First-principles data

At the r2SCAN+rVV10 level, Pd3VTe4 (P-43m) shows a minimum Pd–Te interatomic distance of 2.60 angstrom and a minimum V–Te interatomic distance of 2.64 angstrom.
At the r2SCAN level, Y2MgZn2 (P4/mbm, no. 127) shows a nearest-neighbour Zn–Zn distance of 2.71 angstrom, a minimum Y–Zn interatomic distance of 2.98 angstrom and a minimum Mg–Zn interatomic distance of 3.04 angstrom.
According to r2SCAN, Cu3Au4Al2 (C2/m) has a minimum Cu–Al interatomic distance of 2.61 angstrom, a minimum Au–Al interatomic distance of 2.64 angstrom and a minimum Cu–Au interatomic distance of 2.64 angstrom.
At the r2SCAN level, Ba3Tc2O9 (R-3m, no. 166) shows a minimum Tc–O interatomic distance of 1.81 angstrom and a minimum Ba–O interatomic distance of 2.78 angstrom.
At the r2SCAN+rVV10 level, sodium hexachlorohafnate (R-3, no. 148) shows a minimum Hf–Cl interatomic distance of 2.46 angstrom and a minimum Na–Cl interatomic distance of 2.77 angstrom.
According to r2SCAN, Sc6AsO12 (R-3, no. 148) has a minimum As–O interatomic distance of 1.84 angstrom and a minimum Sc–O interatomic distance of 2.03 angstrom.
According to r2SCAN+rVV10, diyttrium triselenide (C2/c, no. 15) has a minimum Y–Se interatomic distance of 2.82 angstrom.
At the r2SCAN+U level, Sr2SmCu2NbO8 (I4/mcm) shows a minimum Cu–O interatomic distance of 1.94 angstrom, a minimum Nb–O interatomic distance of 1.95 angstrom, a minimum Sm–O interatomic distance of 2.43 angstrom and a minimum Sr–O interatomic distance of 2.73 angstrom.
At the r2SCAN level, TbRhSb (Pnma) shows a minimum Rh–Sb interatomic distance of 2.65 angstrom and a minimum Tb–Rh interatomic distance of 3.08 angstrom.
According to r2SCAN, Al (Pm-3n) has a nearest-neighbour Al–Al distance of 2.54 angstrom.
According to r2SCAN, Ni3AgSi6 (R-3m, no. 166) has a minimum Ni–Si interatomic distance of 2.27 angstrom and a minimum Ni–Ag interatomic distance of 2.58 angstrom.
According to r2SCAN, YMg2Al9 (R-3m, no. 166) has a nearest-neighbour Al–Al distance of 2.68 angstrom, a minimum Y–Al interatomic distance of 3.14 angstrom and a minimum Mg–Al interatomic distance of 3.15 angstrom.
According to r2SCAN, PuAl3 (R-3m) has a nearest-neighbour Al–Al distance of 2.80 angstrom and a minimum Pu–Al interatomic distance of 3.01 angstrom.
At the r2SCAN level, CaGaSn2 (P4/mmm, no. 123) shows a minimum Ca–Ga interatomic distance of 3.19 angstrom and a nearest-neighbour Sn–Sn distance of 3.19 angstrom.
According to r2SCAN+rVV10, RbAgZrSeS2 (P21/m, no. 11) has a minimum Ag–S interatomic distance of 2.49 angstrom, a minimum Zr–S interatomic distance of 2.60 angstrom, a minimum Zr–Se interatomic distance of 2.66 angstrom and a minimum Rb–S interatomic distance of 3.29 angstrom.
At the r2SCAN level, CeSm2ErN4 (P2/m, no. 10) shows a minimum Er–N interatomic distance of 2.45 angstrom, a minimum Ce–N interatomic distance of 2.46 angstrom and a minimum Sm–N interatomic distance of 2.52 angstrom.